First-principles data

Bi₄Se₃Te₃ (No. 12)
functional: r2SCAN+D3(BJ)
average nearest-neighbor distance around Bi (CN = 6): 3.061 Å

BiAs₃Sb₄Se₆Te₆ (No. 6)
functional: PBE+D3(BJ)
average nearest-neighbor distance around Bi (CN = 6): 3.005 Å
average nearest-neighbor distance around As (CN = 6): 2.804 Å

Ba₂BiPbO₆ (No. 12)
functional: DFT (r2SCAN)
average nearest-neighbor distance around Bi (CN = 6): 2.169 Å
average nearest-neighbor distance around Pb (CN = 6): 2.199 Å